First-principles data

C14H10N4O4 [P-1, No. 2], at 1.5 GPa / r2SCAN+D3(BJ) / calculated energy band gap 2.8 eV
Th2NAsO [P2/m, No. 10] / DFT-HSE06 / calculated energy band gap 1.2 eV
La2CdPtO6 [R-3, No. 148], -1.2% uniaxial deformation along [1-100] / evGW@r2SCAN / calculated energy band gap 4.1 eV
Cs3VO2S2 [Imm2, No. 44] / DFT-HSE06 / calculated energy band gap 3.4 eV
CoGeSi [P6_3/mmc, No. 194] / DFT-PBEsol / calculated energy band gap 0.0 eV
Mg3Y2CuAu [P1, No. 1] / DFT-HSE06 / calculated energy band gap 0.0 eV
Si2CAs4 [Aea2, No. 41] / HSEsol / calculated energy band gap 0.3 eV
BaZnGa2 [Cmcm, No. 63], at the lattice parameters of SrZnGa2 / DFT-PBEsol / calculated energy band gap 0.0 eV
Sn2PtS6 [P-3m1] / DFT (LDA) / calculated energy band gap 0.7 eV
Pt2Se3 [R-3m] / BEEF-vdW / calculated energy band gap 0.0 eV
ordered Sr0.5Ca0.5MgCu2 [P4/mmm, No. 123] / OFR2 / calculated energy band gap 0.0 eV
C2H8ClNOGe [P-1, No. 2], at the lattice parameters of C2H8ClNOSi / evGW0@PBEsol / calculated energy band gap 6.9 eV